- cadmium zinc sulfide (CdZnS2) [P-4m2], (110) biaxial strain, ε = +0.8%: vdW-DF-cx volume 22.1 Å³/atom
- SrAuIn [Pnma], +0.75% biaxial strain in the (001) plane: r²SCAN calculated band gap 0.00 eV
- CdGa4P4S [R3m]: GGA-PBEsol volume 20.9 Å³/atom
- HfO2 [Fm-3m], on the lattice of AmO2: r²SCAN (remark: without LO-TO splitting) highest zone-center phonon frequency 443 cm-1; vs experiment: unstrained HfO2 (monoclinic, P21/c): highest zone-centre phonon = 774 cm⁻¹ (highest Raman-active mode, Raman spectroscopy)
- MoCo2Pt intermetallic [I4/mmm], P = 2.5 GPa: GGA-PBEsol lattice constant a 4.224 Å, lattice constant c 5.595 Å, density 13.60 g/cm³, mean distance to the nearest neighbour 2.533 Å, shortest distance from Mo to its first shell of neighbours 2.533 Å, longest distance from Mo to its first shell of neighbours 2.987 Å
- C2H4S2 [Pna21], P = 4.5 GPa: N12 calculated smallest direct gap 2.110 eV
- Sc6Co2Ru3 [Immm]: r²SCAN volume 17.1 Å³/atom
- MnGe3S2Te2 [R-3m]: PBEsol+DMFT largest lasting moment of a d shell in the paramagnet 4.794 μB, largest instantaneous moment of a d shell 4.816 μB